With r²SCAN+rVV10, we obtain for Al6P2As3Sb in #25 (remark: doubtful) an electron effective mass of 0.31 mₑ. With r2SCAN, we obtain for AlLuLi2O4 in #121 an electron effective mass of 0.43 mₑ. Calculations on BiZnCsF6 in #149 with HSE06 yield an electron effective mass of 1.01 mₑ. Calculations on Ta3ZrO6 in #148 with PBEsol yield an electron effective mass of 2.32 mₑ. Calculations on PbCd3SeTe3 in Pmm2 with LDA yield an electron effective mass of 0.24 mₑ. Calculations on CuNa4KO2Se in #123 with r²SCAN+rVV10 yield an electron effective mass of 0.70 mₑ. Calculations on Mg4N2BrI in #166 with LDA yield an electron effective mass of 0.16 mₑ. With PBEsol+D3(BJ)+SOC, we obtain for AlInPSb in #17 (remark: doubtful: the gap is so narrow that the bands may be inverted) an electron effective mass of 0.09 mₑ. With PBEsol, we obtain for ZnCdMgO3 in #160 an electron effective mass of 0.17 mₑ. With r2SCAN, we obtain for BiAg5Ba2Se2S4 in #12 an electron effective mass of 0.57 mₑ. With r2SCAN, we obtain for Ba2CaF6 in Immm an electron effective mass of 0.53 mₑ. With mBEEF, we obtain for Ba2ZrPbO6 in I4/m an electron effective mass of 0.36 mₑ. With HSE12s, we obtain for InBiNa2S4 in #10 an electron effective mass of 0.26 mₑ. With HISS, we obtain for Li2CdSnTe3Se in Cm (remark: doubtful) an electron effective mass of 0.26 mₑ. Calculations on InSbS3 in #36 with rVV10 yield an electron effective mass of 0.32 mₑ. Calculations on Sc2CF2 in #166 with rVV10 yield an electron effective mass of 0.67 mₑ. With r2SCAN, we obtain for Al2Ga2InP5 in #44 an electron effective mass of 0.35 mₑ. Calculations on Zn2Cd2Mg2Te5Se in #5 with PBEsol yield an electron effective mass of 0.10 mₑ. With PBEsol, we obtain for Sr3BaO3 in #160 an electron effective mass of 0.30 mₑ. With r²SCAN+D4, we obtain for Cs6OTeS in #156 an electron effective mass of 0.42 mₑ. With vdW-DF-cx, we obtain for AlGaInAs3 in #8 an electron effective mass of 0.04 mₑ. Calculations on Cd4Hg2S4TeSe in P1 with r2SCAN yield an electron effective mass of 0.08 mₑ. Calculations on HgSrAsH in #156 with r2SCAN (remark: doubtful: two programs disagree under PBEsol) yield an electron effective mass of 0.21 mₑ. With GAM, we obtain for K3NaS2 in #115 an electron effective mass of 0.35 mₑ.